DFT results

GeNi2Pt2Si3 [Pm], (001)-plane biaxial strain: -0.8%
functional: DFT (PBEsol)
electronic DOS in a window of about ±0.2 eV centered on the Fermi energy: 0.328 states/eV per atom
strain energy: 1.609 meV per atom
mean in-plane stress σ∥ (positive = tensile): -2.232 GPa

PbSi3 (lead silicide) [C2/m]
functional: BLYP
remark: doubtful
electronic DOS in a window of about ±0.2 eV centered on the Fermi energy: 0.039 states/eV per atom

NbAg intermetallic [Pm-3m]
functional: DFT (PBEsol)
electronic DOS in a window of about ±0.2 eV centered on the Fermi energy: 0.875 states/eV per atom
average Fermi velocity: 3.650 10⁵ m/s
E − E(Pmma): 279.8 meV per atom

CGeSnZr [R3m]
functional: DFT-LDA
electronic DOS in a window of about ±0.2 eV centered on the Fermi energy: 0.373 states/eV per atom
average Fermi velocity: 7.165 10⁵ m/s

BaNi2GaSi [I4mm]
functional: LAK
electronic DOS in a window of about ±0.2 eV centered on the Fermi energy: 0.479 states/eV per atom

WRu3N4 (tungsten ruthenium nitride) [P-3m1]
functional: WC
electronic DOS in a window of about ±0.2 eV centered on the Fermi energy: 0.976 states/eV per atom

Nb3Fe3Ga2C2 (niobium iron gallium carbide) [P-4m2]
functional: RPBE
electronic DOS in a window of about ±0.2 eV centered on the Fermi energy: 0.698 states/eV per atom
near-EF spin polarization: -48.30 %
highest spin magnetic moment among all atomic sites: 2.232 μB

ZrTe2 (zirconium(IV) telluride), 2D sheet, in-plane εxx = εyy = +3%
functional: DFT (PBEsol)
remark: doubtful
electronic DOS in a window of about ±0.2 eV centered on the Fermi energy: 0.240 states/eV per atom

TaAg intermetallic [P4/nmm]
functional: rev-vdW-DF2
electronic DOS in a window of about ±0.2 eV centered on the Fermi energy: 0.809 states/eV per atom
average Fermi velocity: 4.095 10⁵ m/s

Ag3Cu2NiSn2 intermetallic [Amm2], (010)-plane biaxial strain: -2.25%
functional: DFT (PBEsol)
electronic DOS in a window of about ±0.2 eV centered on the Fermi energy: 0.403 states/eV per atom
strain energy: 6.550 meV per atom
mean in-plane stress σ∥ (positive = tensile): -2.933 GPa

Ba2BiTaO6 (barium bismuth tantalum oxide) [P4/mmm]
functional: DFT-LDA
electronic DOS in a window of about ±0.2 eV centered on the Fermi energy: 0.092 states/eV per atom

Ti2Mo3Ni intermetallic [P3m1]
functional: LAK
electronic DOS in a window of about ±0.2 eV centered on the Fermi energy: 1.151 states/eV per atom

FeCo2Pd intermetallic [P4mm]
functional: DFT (PBE)
electronic DOS in a window of about ±0.2 eV centered on the Fermi energy: 0.864 states/eV per atom
average Fermi velocity: 3.345 10⁵ m/s
near-EF spin polarization: -62.34 %
highest spin magnetic moment among all atomic sites: 2.804 μB

δ-WN [P-6m2], at 8 GPa
functional: DFT (PBE)
electronic DOS in a window of about ±0.2 eV centered on the Fermi energy: 0.498 states/eV per atom
average Fermi velocity: 7.259 10⁵ m/s

Hf4VC5 [R-3m]
functional: SCAN
electronic DOS in a window of about ±0.2 eV centered on the Fermi energy: 0.256 states/eV per atom

Ca2TiMnO6 (calcium titanium manganese oxide) [P4/mmm]
functional: DFT (PBE)
remark: not the ground state; doubtful
electronic DOS in a window of about ±0.2 eV centered on the Fermi energy: 0.040 states/eV per atom
near-EF spin polarization: 73.68 %